Simulation summary

Zr_Nb in tetragonal NbIr₂Rh [P4/mmm] (on 1 of 8 sublattice sites) was studied in HSE12s, where its average DOS within approximately ±0.4 eV of the Fermi level equals 0.293 states/eV per atom. S substituting for O in Sr2ZrAlO6 [I4/mmm] (1 in 18) was studied in TASK, where its average DOS within approximately ±0.4 eV of the Fermi level equals 0.478 states/eV per atom. Sb_Pd in tetragonal TiPd₂ [I4/mmm] (on 1 of 18 sublattice sites) was studied in MS0, where its average DOS within approximately ±0.4 eV of the Fermi level equals 0.483 states/eV per atom. Within HSE03, W_V in L12 VIr₃ (on 1 of 8 sublattice sites) is found to have an average DOS within approximately ±0.4 eV of the Fermi level of 0.404 states/eV per atom. Within N12, tetragonal La₄Rh [I4₁/amd] is found to have an average DOS within approximately ±0.4 eV of the Fermi level of 1.515 states/eV per atom. Within PBEsol, Si_Ga in hexagonal BaZnGa [P6̄m2] (on 1 of 8 sublattice sites) is found to have an average DOS within approximately ±0.4 eV of the Fermi level of 0.803 states/eV per atom. Within OFR2, monoclinic ordered In₀.₅Ga₁.₅NAs [Pm] is found to have an average DOS within approximately ±0.4 eV of the Fermi level of 0.096 states/eV per atom. Within HSEsol, La3Fe2Cu2Si4 [Immm] is found to have an average DOS within approximately ±0.4 eV of the Fermi level of 0.483 states/eV per atom. Ti_Sc in orthorhombic ScPtGa [Pnma] (on 1 of 8 sublattice sites) was studied in OFR2, where its average DOS within approximately ±0.4 eV of the Fermi level equals 0.500 states/eV per atom. Within HSE06, a neutral Ag vacancy (next to 6 Ca and 3 Sr) in SrCa4Ag2 [P21/m] (28-atom cell) is found to have an average DOS within approximately ±0.4 eV of the Fermi level of 0.718 states/eV per atom. CaNb3O8 [Cm] was studied in mBEEF, where its average DOS within approximately ±0.4 eV of the Fermi level equals 0.242 states/eV per atom. Within optB88-vdW, Zn_Ta in rhombohedral TaS₂ [R3̄m] (x_Zn = 25%) is found to have an average DOS within approximately ±0.4 eV of the Fermi level of 0.580 states/eV per atom.